Calculated properties

According to MACE-MPA-0 (machine-learned potential), C<sub>2</sub>NbV in P-6m2, No. 187 has a lowest optical phonon at the zone centre (negative if imaginary) of 146.0 cm⁻¹.
According to HSE06 hybrid DFT, Cu<sub>2</sub>LiS<sub>4</sub>Sb in I-4, No. 82 has a volume of 20.2 Å³ per atom.
According to HSE06+D3, PSe<sub>4</sub>Y in P-1, No. 2 (1.5 GPa) (remark: without LO-TO splitting) has a highest zone-center phonon frequency of 492 cm⁻¹.
At the SevenNet-0 (machine-learned potential) level, Al<sub>2</sub>GaIn<sub>3</sub>Sb<sub>6</sub> in P31m, No. 157 (+1.5% equibiaxial strain in (0001)) shows a volume of 33.8 Å³ per atom.